[r2SCAN+rVV10] Sm(SeO3)Cl (space group Pnma): D_calc = 4.55 g cm⁻³, decomposition energy (negative if stable) = -17 meV atom⁻¹